Calculated properties

[GGA-PBEsol] rhombohedral Sn4AsSe3 in R-3m, rhombohedral: formation enthalpy = -0.32 eV atom⁻¹
[r²SCAN] monoclinic sodium disilicate (Na2Si2O5) in P2_1, monoclinic: formation enthalpy = -2.73 eV atom⁻¹; vs experimental value: Na2Si2O5 (phase not stated): formation enthalpy = -588.55 kcal/mol (single crystal, 298.15 K, HF solution calorimetry)
[r²SCAN] rhombohedral SnHfS3 in R-3, rhombohedral: formation enthalpy = -1.20 eV atom⁻¹
[r²SCAN] tetragonal Nb5BiO4 in P4/mmm, tetragonal: formation enthalpy = -1.60 eV atom⁻¹
[r²SCAN] orthorhombic In9Cu2Eu3 in Immm, orthorhombic: formation enthalpy = -0.39 eV atom⁻¹
[r²SCAN+rVV10] 3R-WS2 in R3m: formation enthalpy = -0.92 eV atom⁻¹; vs experimental value: WS2 (P63/mmc): formation enthalpy = -259.41 kJ/mol (298 K)
[r²SCAN] orthorhombic In2Nb11HfSb2 in Fmm2, orthorhombic: formation enthalpy = -0.20 eV atom⁻¹
[r²SCAN] orthorhombic Nb2TiB in Pmmn, orthorhombic: formation enthalpy = -0.41 eV atom⁻¹